Formula & Functional & ΔS of reaction at 1 bar and 298 K [J/(mol K)] & Reaction zero-point energy change ΔE$_{ZPE}$ [kJ/mol] \\
\hline
gas-phase abstraction Ni(EtCp)2 + OH → Ni(cyclo[C(CH2CH2)CHCHCHCH])(EtCp) + H2O & ωB97X-D3(BJ) & -16.5 & 1.5 \\